{"formula": "ErGa3Pt4Sr2", "sg": "#115", "xc": "SevenNet-l3i5 (machine-learned potential)", "energy of formation [eV/atom]": -0.93}
{"formula": "C18H12AuS12", "sg": "#2", "xc": "LDA", "remark": "doubtful: it includes the strain energy of another functional's geometry", "energy of formation [eV/atom]": 0.10}
{"formula": "Fe3Hf4Ir", "sg": "#123", "xc": "LDA", "energy of formation [eV/atom]": -0.57}
{"formula": "CoNiSi2Ta2", "sg": "#166", "xc": "AM05", "remark": "doubtful: it includes the strain energy of another functional's geometry", "energy of formation [eV/atom]": -0.12}
{"formula": "Ga4Ni3Sr2Zn", "sg": "#115", "xc": "PET-OMat-S (machine-learned potential)", "energy of formation [eV/atom]": -0.36}
{"formula": "Pd7Ta", "sg": "#12", "xc": "HSE06", "remark": "doubtful: it includes the strain energy of another functional's geometry", "energy of formation [eV/atom]": -0.42}
{"formula": "SiTe3Y", "sg": "#162", "xc": "MACE-MPA-0+D3(BJ) (machine-learned potential)", "energy of formation [eV/atom]": -0.74}
{"formula": "ordered Ta0.5Nb1.5CN", "sg": "#156", "xc": "MACE-MPA-0 (machine-learned potential)", "energy of formation [eV/atom]": -0.61}
{"formula": "Al7As3N2P2", "sg": "#160", "xc": "MS0", "remark": "doubtful: it includes the strain energy of another functional's geometry", "energy of formation [eV/atom]": -0.61}
{"formula": "Hf3TaSe8", "sg": "R-3m", "xc": "r²SCAN+D3(BJ)", "energy of formation [eV/atom]": -1.37}
{"formula": "BiHfMg", "sg": "#129", "xc": "PET-OMat-S (machine-learned potential)", "energy of formation [eV/atom]": -0.20}
{"formula": "CoMn3", "sg": "#115", "xc": "MACE-MPA-0 (machine-learned potential)", "energy of formation [eV/atom]": -0.06}